First-principles data

TlInUS3 (Cmcm); r²SCAN+rVV10 (remark: the magnetic order is undecided); largest site-resolved magnetic moment 2.03 μ_B; saturation magnetisation μ_0M_s 0.00 T; energy of the lowest non-ferromagnetic order relative to the ferromagnetic state -1 meV per magnetic atom